F-doped 2H-MoS₂ (P63/mmc) with 1% of S sites substituted (3.7×10²⁰ cm⁻³), bulk layered crystal, periodic neutral dopants, undoped r2SCAN+rVV10 lattice, site symmetry m, no SOC / TASK on r2SCAN+rVV10 geometries (remark: not checked against measurements; another form is close in energy, and other methods may prefer it; one dopant per cell can't show mixed charge states) / ratio of free-carrier concentration in the host bands to dopant concentration 0.00
2H-MoS2 (P63/mmc) with Br on 1% of the S sites (3.7×10²⁰ cm⁻³), bulk layered crystal, periodic array of neutral dopants, at the undoped r2SCAN+rVV10 lattice, site symmetry m, no spin-orbit coupling / r2SCAN on r2SCAN+rVV10 geometries (remark: not checked against measurements; another form is close in energy, and other methods may prefer it; one dopant per cell can't show mixed charge states) / ratio of free-carrier concentration in the host bands to dopant concentration 0.00